Simulation summary

| compound | system | method | remark | initial-state contribution to the Ga 1s binding energy shift from the average over Ga atoms in the defect-free film [eV] | Ga 1s binding energy shift in the initial-state approximation, relative to the same atom without the defect [eV] |
|---|---|---|---|---|---|
| a-InGaZnO4 | Ga atom (bonded to 4 O; 3.55 Å from the defect) at an O vacancy holding two H (charge 0; as two H on metals; the missing O was bonded to 1 In and 2 Ga; nearest metals Ga at 2.0 Å, Ga at 2.0 Å, In at 2.4 Å, Zn at 2.9 Å and Zn at 3.0 Å) | r2SCAN | not checked against measurements; a learned potential made the glass; with the core hole its sign may differ | -0.03 | 0.03 |